First-principles data

Within r²SCAN with HSE06 band edges, interstitial Si in rutile GeO2 in P42/mnm (remark: a further charge may be stable; a lower state may be missing) is found to have a maximum stable charge state, q_max of 4 e and a lowest stable charge state of 0.00 e. Within DD-RSH-CAM, Na at an interstitial site (Na_i) in WO3 in P21/c (remark: a lower state may be missing; this method missed its lab check) is found to have a maximum stable charge state, q_max of 1 e and a lowest stable charge state of 0.00 e. Re on C's site in C in Fd-3m was studied in r²SCAN with HSE06 band edges (remark: a further charge may be stable), where its maximum stable charge state, q_max equals 1 e and its lowest stable charge state equals -1 e. P at an interstitial site (P_i) in Al7BN8 in Cm (ordered alloy) was studied in hybrid DFT (HSE06) (remark: a lower state may be missing; a further charge may be stable; this method missed its lab check), where its maximum stable charge state, q_max equals 3 e and its lowest stable charge state equals -3 e. Li at an interstitial site (Li_i) in baddeleyite-type HfO2 was studied in r²SCAN with HSE06 band edges (remark: a lower state may be missing; a further charge may be stable), where its maximum stable charge state, q_max equals 1 e and its lowest stable charge state equals 0.00 e. A Ru atom occupying an Y lattice site (RuY) in YAl3N4 in Cm (ordered alloy) was studied in r²SCAN with HSE06 band edges (remark: a charge may not be stable; the carriers may be the host's own), where its maximum stable charge state, q_max equals 3 e. Within DD-RSH-CAM, interstitial Na in Si2CN4 in Aea2 (remark: a lower state may be missing; the carriers may be the host's own; a further charge may be stable; this method missed its lab check) is found to have a maximum stable charge state, q_max of 1 e and a lowest stable charge state of 0.00 e. A La atom occupying a Cd lattice site (LaCd) in zinc-blende CdS was studied in r²SCAN with HSE06 band edges (remark: a further charge may be stable; this method missed its lab check), where its maximum stable charge state, q_max equals 1 e and its lowest stable charge state equals 0.00 e. Within hybrid DFT (HSE06), an As atom occupying an Y lattice site (AsY) in YAG (Y3Al5O12) in Ia-3d (remark: a further charge may be stable) is found to have a maximum stable charge state, q_max of 2 e and a lowest stable charge state of 0.00 e. Within DD-RSH-CAM, S on O's site in anatase TiO2 in I41/amd (remark: a further charge may be stable) is found to have a maximum stable charge state, q_max of 6 e and a lowest stable charge state of 0.00 e. An Ag atom occupying a Zr lattice site (AgZr) in ZrO2 in P42/nmc was studied in DD-RSH-CAM, where its maximum stable charge state, q_max equals 1 e and its lowest stable charge state equals -3 e. Interstitial P in wurtzite AlN in P63mc was studied in DD-RSH-CAM (remark: a lower state may be missing; this method missed its lab check), where its maximum stable charge state, q_max equals 5 e. Zn at an interstitial site (Zn_i) in 3C-SiC in F-43m was studied in hybrid DFT (HSE06) (remark: a further charge may be stable; a lower state may be missing; this method missed its lab check), where its maximum stable charge state, q_max equals 2 e and its lowest stable charge state equals 0.00 e. Within hybrid DFT (HSE06), a Ge atom occupying a Si lattice site (GeSi) in β-Si3N4 is found to have a maximum stable charge state, q_max of 0.00 e and a lowest stable charge state of -2 e. A Sr atom occupying a Ge lattice site (SrGe) in GeSi3 in P-4m2 (ordered alloy) was studied in DD-RSH-CAM (remark: this method missed its lab check), where its maximum stable charge state, q_max equals 1 e. A Fe atom occupying a Ga lattice site (FeGa) in wurtzite GaN was studied in r²SCAN with HSE06 band edges (remark: a charge may not be stable; this method missed its lab check), where its maximum stable charge state, q_max equals 2 e. Within r²SCAN+rVV10 with HSE06 band edges, an As atom occupying a Sn lattice site (AsSn) in α-SnO in P4/nmm (remark: this method missed its lab check) is found to have a maximum stable charge state, q_max of 1 e and a lowest stable charge state of 0.00 e. A B atom occupying a Ba lattice site (BBa) in tetragonal BaTiO3 in P4mm was studied in hybrid DFT (HSE06) (remark: the perfect host is probably unstable at 0 K; this method missed its lab check), where its maximum stable charge state, q_max equals 1 e and its lowest stable charge state equals 0.00 e. A Hf atom occupying a Mg lattice site (HfMg) in MgAl2O4 spinel was studied in r²SCAN with HSE06 band edges (remark: a further charge may be stable), where its maximum stable charge state, q_max equals 2 e and its lowest stable charge state equals 0.00 e. A Cl atom occupying an O lattice site (ClO) in alpha-Al2O3 was studied in r²SCAN with HSE06 band edges (remark: a further charge may be stable; this method missed its lab check), where its maximum stable charge state, q_max equals 1 e and its lowest stable charge state equals 0.00 e. An As atom occupying a Mg lattice site (AsMg) in MgO in Fm-3m was studied in hybrid DFT (HSE06), where its maximum stable charge state, q_max equals 3 e and its lowest stable charge state equals -3 e. Within r²SCAN with HSE06 band edges, As at an interstitial site (As_i) in rhombohedral YOF (remark: a lower state may be missing; the guest may have taken a host atom's site; a further charge may be stable) is found to have a maximum stable charge state, q_max of 5 e and a lowest stable charge state of -3 e. Within DD-RSH-CAM, interstitial F in wurtzite InN in P63mc (remark: a lower state may be missing; a further charge may be stable; this method missed its lab check) is found to have a maximum stable charge state, q_max of 1 e and a lowest stable charge state of -1 e. Within hybrid DFT (HSE06), Li on Al's site in zinc-blende AlAs in F-43m (remark: a further charge may be stable) is found to have a maximum stable charge state, q_max of 0.00 e and a lowest stable charge state of -2 e.